DFT results

According to rev-vdW-DF2, Pb$_{2}$MoS$_{4}$Se$_{2}$ (space group #164) (remark: doubtful: it relaxed to a cell whose proportions differ from the given one's by over 8%) has a DOS near E$_{F}$ (about ±0.2 eV) of 0.597 states/eV per atom.